First-principles data

* gaseous SbFBr, name: bromofluoroantimony: binary-encounter-Bethe (BEB) theory on Hartree-Fock orbitals with an ωB97M-V threshold (remark: not checked against measurements) peak total electron-impact ionisation cross-section 8.77 Å², position of the maximum in the electron ionisation cross-section 66 eV
* gaseous ZrCl(OH)2, name: chlorodihydroxozirconium: binary-encounter-Bethe (BEB) theory on Hartree-Fock orbitals with an ωB97M-V threshold (remark: not checked against measurements; Hartree-Fock's electronic state may differ from DFT's) peak total electron-impact ionisation cross-section 11.0 Å², position of the maximum in the electron ionisation cross-section 78 eV
* gaseous GeN, name: germanium mononitride: binary-encounter-Bethe (BEB) theory on Hartree-Fock orbitals with an ωB97M-V threshold peak total electron-impact ionisation cross-section 4.96 Å²
* gaseous RuF, name: ruthenium monofluoride: binary-encounter-Bethe (BEB) theory on Hartree-Fock orbitals with an ωB97M-V threshold (remark: not checked against measurements; its ionization threshold is unsure; Hartree-Fock's electronic state may differ from DFT's) peak total electron-impact ionisation cross-section 7.08 Å², position of the maximum in the electron ionisation cross-section 87 eV
* gaseous WMe6, name: hexamethyltungsten: binary-encounter-Bethe (BEB) theory on Hartree-Fock orbitals with an ωB97M-V threshold (remark: not checked against measurements; Hartree-Fock's electronic state may differ from DFT's) peak total electron-impact ionisation cross-section 23.4 Å², position of the maximum in the electron ionisation cross-section 72 eV
* gaseous GeH2FCl, name: chlorofluorogermane: binary-encounter-Bethe (BEB) theory on Hartree-Fock orbitals with an ωB97M-V threshold peak total electron-impact ionisation cross-section 7.39 Å²
* gaseous AuI, name: gold monoiodide: binary-encounter-Bethe (BEB) theory on Hartree-Fock orbitals with an ωB97M-V threshold (remark: not checked against measurements; its ionization threshold is unsure; Hartree-Fock's electronic state may differ from DFT's) peak total electron-impact ionisation cross-section 11.6 Å², position of the maximum in the electron ionisation cross-section 60 eV
* gaseous MoO2Cl2(py), name: dichlorodioxo(pyridine)molybdenum: binary-encounter-Bethe (BEB) theory on Hartree-Fock orbitals with an ωB97M-V threshold (remark: not checked against measurements; Hartree-Fock's electronic state may differ from DFT's) peak total electron-impact ionisation cross-section 22.9 Å², position of the maximum in the electron ionisation cross-section 82 eV
* gaseous SiHCl2I, name: dichloroiodosilane: binary-encounter-Bethe (BEB) theory on Hartree-Fock orbitals with an ωB97M-V threshold (remark: not checked against measurements) peak total electron-impact ionisation cross-section 14.2 Å², position of the maximum in the electron ionisation cross-section 63 eV
* gaseous BBr3(OMe2), name: tribromo(dimethyl ether)boron: binary-encounter-Bethe (BEB) theory on Hartree-Fock orbitals with an ωB97M-V threshold (remark: not checked against measurements) peak total electron-impact ionisation cross-section 20.5 Å², position of the maximum in the electron ionisation cross-section 68 eV
* gaseous FSO3H, name: fluorosulfonic acid: binary-encounter-Bethe (BEB) theory on Hartree-Fock orbitals with an ωB97M-V threshold peak total electron-impact ionisation cross-section 6.95 Å²
* gaseous Si(O)H, name: hydridooxosilicon: binary-encounter-Bethe (BEB) theory on Hartree-Fock orbitals with an ωB97M-V threshold peak total electron-impact ionisation cross-section 4.90 Å²
* gaseous SrCp, name: (cyclopentadienyl)strontium: binary-encounter-Bethe (BEB) theory on Hartree-Fock orbitals with an ωB97M-V threshold (remark: not checked against measurements) peak total electron-impact ionisation cross-section 16.4 Å², position of the maximum in the electron ionisation cross-section 55 eV
* gaseous ZnMe(hfac), name: (hexafluoroacetylacetonato)(methyl)zinc: binary-encounter-Bethe (BEB) theory on Hartree-Fock orbitals with an ωB97M-V threshold (remark: not checked against measurements) peak total electron-impact ionisation cross-section 19.9 Å², position of the maximum in the electron ionisation cross-section 108 eV
* gaseous Ir(iPr-amd), name: (N,N'-diisopropylacetamidinato)iridium: binary-encounter-Bethe (BEB) theory on Hartree-Fock orbitals with an ωB97M-V threshold (remark: not checked against measurements; Hartree-Fock's electronic state may differ from DFT's) peak total electron-impact ionisation cross-section 33.0 Å², position of the maximum in the electron ionisation cross-section 73 eV
* gaseous [TaF5]2, name: tantalum pentafluoride dimer: binary-encounter-Bethe (BEB) theory on Hartree-Fock orbitals with an ωB97M-V threshold (remark: not checked against measurements; its ionization threshold is unsure; Hartree-Fock's electronic state may differ from DFT's) peak total electron-impact ionisation cross-section 14.9 Å², position of the maximum in the electron ionisation cross-section 130 eV
* gaseous TaF5(NH3), name: amminepentafluorotantalum: binary-encounter-Bethe (BEB) theory on Hartree-Fock orbitals with an ωB97M-V threshold (remark: not checked against measurements; Hartree-Fock's electronic state may differ from DFT's) peak total electron-impact ionisation cross-section 10.3 Å², position of the maximum in the electron ionisation cross-section 118 eV
* gaseous Al(allyl)Me2, name: (allyl)dimethylaluminium: binary-encounter-Bethe (BEB) theory on Hartree-Fock orbitals with an ωB97M-V threshold (remark: not checked against measurements) peak total electron-impact ionisation cross-section 16.4 Å², position of the maximum in the electron ionisation cross-section 70 eV
* gaseous MeC≡CMe, name: 2-butyne: binary-encounter-Bethe (BEB) theory on Hartree-Fock orbitals with an ωB97M-V threshold peak total electron-impact ionisation cross-section 9.77 Å²
* gaseous H2, name: hydrogen: binary-encounter-Bethe (BEB) theory on Hartree-Fock orbitals with an ωB97M-V threshold peak total electron-impact ionisation cross-section 0.908 Å²
* gaseous BH2(NEtMe), name: (ethylmethylamino)borane: binary-encounter-Bethe (BEB) theory on Hartree-Fock orbitals with an ωB97M-V threshold (remark: not checked against measurements) peak total electron-impact ionisation cross-section 12.5 Å², position of the maximum in the electron ionisation cross-section 76 eV
* gaseous HfHCl3, name: trichlorohydridohafnium: binary-encounter-Bethe (BEB) theory on Hartree-Fock orbitals with an ωB97M-V threshold (remark: not checked against measurements; Hartree-Fock's electronic state may differ from DFT's) peak total electron-impact ionisation cross-section 12.9 Å², position of the maximum in the electron ionisation cross-section 72 eV
* gaseous AlH2(NMe2), name: (dimethylamido)dihydridoaluminium: binary-encounter-Bethe (BEB) theory on Hartree-Fock orbitals with an ωB97M-V threshold (remark: not checked against measurements) peak total electron-impact ionisation cross-section 11.6 Å², position of the maximum in the electron ionisation cross-section 70 eV
* gaseous SiH3Ph, name: phenylsilane: binary-encounter-Bethe (BEB) theory on Hartree-Fock orbitals with an ωB97M-V threshold (remark: not checked against measurements) peak total electron-impact ionisation cross-section 16.5 Å², position of the maximum in the electron ionisation cross-section 70 eV
* gaseous NbMe3, name: trimethylniobium: binary-encounter-Bethe (BEB) theory on Hartree-Fock orbitals with an ωB97M-V threshold (remark: not checked against measurements; Hartree-Fock's electronic state may differ from DFT's) peak total electron-impact ionisation cross-section 14.9 Å², position of the maximum in the electron ionisation cross-section 68 eV
* gaseous Sn(NMe2)2, name: bis(dimethylamido)tin: binary-encounter-Bethe (BEB) theory on Hartree-Fock orbitals with an ωB97M-V threshold (remark: not checked against measurements) peak total electron-impact ionisation cross-section 20.0 Å², position of the maximum in the electron ionisation cross-section 70 eV
* gaseous GeMe3(NC4H8), name: trimethyl(pyrrolidino)germane: binary-encounter-Bethe (BEB) theory on Hartree-Fock orbitals with an ωB97M-V threshold (remark: not checked against measurements) peak total electron-impact ionisation cross-section 24.3 Å², position of the maximum in the electron ionisation cross-section 73 eV
* gaseous InMe2(SiMe3), name: dimethyl(trimethylsilyl)indium: binary-encounter-Bethe (BEB) theory on Hartree-Fock orbitals with an ωB97M-V threshold (remark: not checked against measurements) peak total electron-impact ionisation cross-section 22.5 Å², position of the maximum in the electron ionisation cross-section 71 eV
* gaseous BF2I, name: difluoroiodoborane: binary-encounter-Bethe (BEB) theory on Hartree-Fock orbitals with an ωB97M-V threshold (remark: not checked against measurements) peak total electron-impact ionisation cross-section 7.77 Å², position of the maximum in the electron ionisation cross-section 76 eV
* gaseous GeH3(iPr), name: isopropylgermane: binary-encounter-Bethe (BEB) theory on Hartree-Fock orbitals with an ωB97M-V threshold (remark: not checked against measurements) peak total electron-impact ionisation cross-section 12.6 Å², position of the maximum in the electron ionisation cross-section 69 eV
* gaseous Sb(OH)3, name: trihydroxoantimony: binary-encounter-Bethe (BEB) theory on Hartree-Fock orbitals with an ωB97M-V threshold (remark: not checked against measurements) peak total electron-impact ionisation cross-section 8.74 Å², position of the maximum in the electron ionisation cross-section 86 eV
* gaseous SiMe2(OMe)2, name: dimethoxydimethylsilane: binary-encounter-Bethe (BEB) theory on Hartree-Fock orbitals with an ωB97M-V threshold (remark: not checked against measurements) peak total electron-impact ionisation cross-section 16.8 Å², position of the maximum in the electron ionisation cross-section 80 eV